Computed values

According to r2SCAN+rVV10, a shorted capacitor of polar (Pca21) Hf0.5Zr0.5O2 (001) between Re(0001) electrodes (8 cation planes thick, ordered alloy, hcp Re strained to fit the film, abrupt single-domain model, polarization counted from cubic fluorite, at the interface that the polarization points away from) (remark: not checked against measurements; the electrode is strained by up to 5.5%) has a Zr(film)–Re(electrode) contacts per unit interface area of 15.1 per nm², a minimum d(Zr–Re) across the interface (film Zr, electrode Re) of 3.01 angstrom and an average Zr(film)–Re(electrode) bond length of 3.34 angstrom.